First-principles data

1. beta-Si3N4 (space group No. 176), point defect Cr_Si, charge -2, spin 2, about Cs symmetry, nucleus: N with 2 Si at 1.65 to 1.66 Å and 1 Cr at 1.94 Å, 1.94 Å from the atom with the most spin: r2SCAN on HSE06 geometries (remark: the sign means little, as η is near 1) quadrupole coupling eQVzz/h of ¹⁴N 1.27 MHz
2. wurtzite GaN, point defect P_N, charge +1, spin 1/2, about C1 symmetry, nucleus: N with 4 Ga at 1.92 to 1.97 Å, 3.22 Å from the atom with the most spin: r2SCAN on HSE06 geometries quadrupole coupling eQVzz/h of ¹⁴N -0.34 MHz, net spin on the atom (in its Voronoi cell) 0.080 electrons
3. wurtzite AlN, H_i–v_Al, charge -1, spin 1/2, about Cs symmetry, nucleus: N with 3 Al at 1.80 to 1.82 Å, 3.36 Å from the atom with the most spin, mean of 2 alike: PBEsol on HSE06 geometries (remark: the sign means little, as η is near 1) quadrupole coupling eQVzz/h of ¹⁴N -0.46 MHz